one F atom replacing one O atom in amorphous In-Ga-Zn oxide (In:Ga:Zn atomic ratio 1:3:2), where the host O had bonds of 1.84 Å to Ga, 1.88 Å to Zn and 2.22 Å to In
functional: r²SCAN
remark: a learned potential made the glass; not checked against measurements; one site in one model
Fermi level, counted upwards from the conduction band minimum, at which the ion takes two electrons and parts into a neutral O vacancy and a distant ion (charge +1): 0.48 eV

F-for-O substitution in amorphous Ga-Zn oxide with 5 Ga to every 1 Zn, on a threefold-coordinated O site with Ga (1.81, 1.84 Å) and Zn (2.08 Å) neighbors in the pristine host
functional: HSE06 (relaxed in HSE06)
remark: a learned potential made the glass; not checked against measurements; one site in one model
Fermi level, counted upwards from the conduction band minimum, at which the ion takes two electrons and parts into a neutral O vacancy and a distant ion (charge +1): -0.35 eV

low-density amorphous InGaZnO₄ (5.53 g/cm³) with one O atom replaced by Cl, O site with Zn–O bonds of 2.07 and 2.17 Å and In–O bonds of 2.09 and 2.15 Å before substitution
functional: HSE
remark: a learned potential made the glass; not checked against measurements; one site in one model; includes a lasting rearrangement of the glass
Fermi level, counted upwards from the conduction band minimum, at which the ion takes two electrons and parts into a neutral O vacancy and a distant ion (charge +1): 0.36 eV

Cl-for-O substitution in amorphous Ga-Zn oxide with 1 Ga to every 1 Zn, site average
functional: HSE06 (relaxed in HSE06)
remark: a learned potential made the glass; not checked against measurements
Fermi level, counted upwards from the conduction band minimum, at which the ion takes two electrons and parts into a neutral O vacancy and a distant ion (charge +1): 0.03 eV